GGA-PBEsol gives monoclinic SnAg₂SbTe₄ (P2/m) a density of states within about 0.4 eV of the Fermi energy of 0.327 states/eV per atom.
r²SCAN predicts that a neutral P vacancy in tetragonal ThP₂S₆ (P4₂/m) (36-atom supercell, elemental reference states) has a formation energy of 3.27 eV.
SCAN predicts that Cd2ZrScBi2 (P-4m2) has a density of states within about 0.4 eV of the Fermi energy of 0.570 states/eV per atom.
GGA-PBEsol predicts that the (110) surface of MgHfPt2Sb2 (I-42d) (11.1 Å film) has a computed Eg of 0.00 eV.
LDA gives La2RhNiB2N2 (P-4m2) a density of states within about 0.4 eV of the Fermi energy of 0.312 states/eV per atom.
r²SCAN gives Sb substituting for Te (next to 1 Ga and 2 In) in a sheet of Ga₄In₂Te₃S₃ (11.1% Sb substitution) a computed max. energy gap near EF of 1.150 eV and a computed electronic gap between occupied and empty levels of 0.000 eV.
HSE gives a neutral Zn vacancy (next to 3 S and 1 Te) in orthorhombic Zn₃S₂Te (Imm2) (30-site supercell) (remark: doubtful: the k-mesh, or the interpolation on it, may be too coarse) a computed max. energy gap near EF of 2.093 eV and a computed electronic gap between occupied and empty levels of 0.000 eV.
TPSS gives a neutral Se vacancy (3-fold site) in a sheet of Mg2Al2S2Se3 (36-atom cell, from the pure elements) (remark: doubtful: it includes the strain energy of another functional's geometry) a formation energy of 3.98 eV.
MS-B86bl gives hexagonal Ag₄Cd₆Sr (P6̄m2) a density of states within about 0.4 eV of the Fermi energy of 0.399 states/eV per atom.
r2SCAN+D3(BJ)-ATM predicts that a neutral Zn vacancy (site 4 of 8) in trigonal ordered ZnSe₀.₅Te₀.₅ (P3m1) (48-atom supercell, elemental reference states) (remark: doubtful: it includes the strain energy of another functional's geometry) has a formation energy of 3.53 eV.
HSE gives a neutral Pd vacancy (site 2 of 5) in tetragonal ordered Zr₀.₅Ti₀.₅Pd₇ (P4/mmm) (32-atom supercell, elemental reference states) (remark: doubtful: it includes the strain energy of another functional's geometry) a formation energy of 1.26 eV.
TM predicts that a neutral In vacancy (site 4 of 4) in tetragonal SnIn₉Mg₂ (P4/mmm) (24-atom supercell, elemental reference states) (remark: doubtful: it includes the strain energy of another functional's geometry) has a formation energy of 0.84 eV.
r²SCAN gives Lu substituting for In in InNbO4 (C2/m) (1 in 6) a cell length a of 13.25 Å, a b-axis length of 3.901 Å, a c of 6.985 Å, an average distance from the dopant site to its 6 nearest neighbors of 2.205 Å and a per-atom volume change ΔV/V0 of 0.612 %.
LDA predicts that a neutral N vacancy (next to 3 Hf and 3 Ti) in Ti5Hf2C2N5 (P-1) (28-atom cell) has a density of states within about 0.4 eV of the Fermi energy of 0.350 states/eV per atom.
r²SCAN gives the orthorhombic W₃VN₄(100) surface (Imm2) (slab thickness = 7.1 Å) a WF of 4.60 eV.
r²SCAN gives Fe2Sc4SiGe3 (Cm) an E_form of -0.62 eV atom⁻¹.
PET-OMAD-S (machine-learned potential) gives the orthorhombic BeCsF₃(100) surface (P2₁2₁2₁) (slab thickness = 7.2 Å) a specific surface energy of 0.24 J m-2.
HSE gives the tetragonal Pd₅HfSc₄(101) surface (P4/mmm) (slab thickness = 12.8 Å) (remark: doubtful: it includes the strain energy of another functional's geometry) a specific surface energy of 1.69 J m-2.
GGA-PBEsol predicts that Al substituting for Mg (12-fold site) in hexagonal Zn₄Mg₆Sr (P6̄m2) (1-in-18 replacement) has a substitutional energy of -0.02 eV.
PET-OMat-S (machine-learned potential) gives trigonal Sn₂PbSe₂Te (P3m1) (remark: without LO-TO splitting) a highest phonon wavenumber at q = 0 (without LO–TO splitting) of 143 cm⁻¹.
r2SCAN+rVV10 gives orthorhombic FeMnB₂ (Amm2) a computed Eg of 0.00 eV.
r²SCAN gives F substituting for O in TlSbO3 (R-3) (1 in 18) (remark: doubtful: the result may have an error that comes from the set-up or the analysis) an average distance from the dopant site to its 2 nearest neighbors of 2.328 Å.
r²SCAN gives Ge substituting for Si in orthorhombic Ba₂SiO₄ (1-in-4 replacement) a substitutional energy of 3.89 eV.
revTPSS gives hexagonal Ta₂CN (P6̄m2) a density of states within about 0.4 eV of the Fermi energy of 0.509 states/eV per atom.
r²SCAN predicts that the orthorhombic InNbTi₂(001) surface (Cmcm) (slab thickness = 7.1 Å) has a specific surface energy of 1.96 J m-2.
optB86b-vdW predicts that As substituting for Sb in rhombohedral LaMg₈Sb₆ (R3̄) (1-in-12 replacement) (remark: doubtful: it includes the strain energy of another functional's geometry) has a substitutional energy of -0.45 eV.
HSE gives the orthorhombic LiCN(110) surface (Pnma) (slab thickness = 10.1 Å) a computed minimum direct energy gap of 7.075 eV.
GGA-PBEsol gives K substituting for Ba in BaMn2Ge2 (I4/mmm) (1 in 5) a cell length a of 4.023 Å, a c of 12.46 Å, an average distance from the dopant site to its 8 nearest neighbors of 3.374 Å and a per-atom volume change ΔV/V0 of 0.058 %.
AM05 predicts that a neutral Nb vacancy in Nb2VSi2 (P4/mbm) (30-atom cell, from the pure elements) (remark: doubtful: it includes the strain energy of another functional's geometry) has a formation energy of 3.07 eV.
PET-MAD-S 1.6 (machine-learned potential) predicts that hexagonal ZnCuY (P6̄2m) has an E_form of -0.38 eV atom⁻¹.
Experimentally, undoped MgO (rock salt, Fm-3m) has a band gap of 7.7 eV. HSE predicts that Ga substituting for Mg in B1 MgO (6.25% Ga substitution) has a computed max. energy gap near EF of 4.172 eV and a computed electronic gap between occupied and empty levels of 0.473 eV.
SevenNet-0 (machine-learned potential) predicts that Si substituting for Cu (site 2 of 2) in Cu3SbSe4 (I-42m) (1 in 24) has a substitutional energy of -0.25 eV.